Simulation summary

Task: estimate the r2SCAN meta-GGA result for B4HfV (Immm).
Answer: bare plasma frequency ω_pl 5.11 eV, √⟨v_F²⟩ 5.88 ×10⁵ m/s, product of electrical resistivity ρ and carrier mean free path λ 11.7 ×10⁻¹⁶ Ω m², lowest plasma frequency ω_p 4.69 eV, ħω_p (max) 5.34 eV and resistivity × MFP along the best axis 10.5 ×10⁻¹⁶ Ω m²

Q: What does HSE06 hybrid DFT give for B2F8Na (C2/m)?
A: The calculated smallest direct gap is 2.83 eV.

In the lab, C (P63/mmc) shows a longitudinal speed of sound of 4.21 km/s (graphite, sample density 2.17 g/cm3) and a Debye temperature of 1973 K (graphite). In the lab, C (diamond, Fd-3m) shows a transverse speed of sound of 12300 m/s.
Q: What does r2SCAN+rVV10 give for graphite (carbon) (P63/mmc)?
A: The Pugh's ductility index (B/G) is 1.37, the longitudinal elastic wave velocity (v_l) is 11.9 km s⁻¹, the transverse sound velocity is 7.26 km s⁻¹, the average sound velocity is 8.02 km s⁻¹, the Debye temperature is 1160 K and the κ_L,min is 3.5 W/m·K.

Q: What does r2SCAN meta-GGA give for Ba2F2GeS3 (Pnma)?
A: The energy separation ΔE to the next valence band is 0.00 eV.

Q: What does r2SCAN meta-GGA give for Nb2PdV (P4/mmm)?
A: The K_0 is 189 GPa.

Q: What does r2SCAN+U give for ClFeLiO4W (P21/m)?
A: The energy above hull (E_hull) is 26 meV per atom and the ρ is 4.62 g/cm³.

Task: estimate the r2SCAN meta-GGA result for Cs2NpO6Pt (I4/mmm).
Answer: EFG V_zz (Cs) 1.64 ×10²¹ V/m², (V_xx − V_yy)/V_zz at the Cs site 0.52, Cs quadrupolar coupling constant C_Q (absolute value) 0.136 MHz and max. NQR freq. (Cs) 0.028 MHz

Q: What does HSE06 hybrid DFT give for O3TiTl2 (Pnma)?
A: The calculated smallest direct gap is 2.86 eV, the calculated band gap with SOC is 2.72 eV and the calculated direct band gap with SOC is 2.76 eV.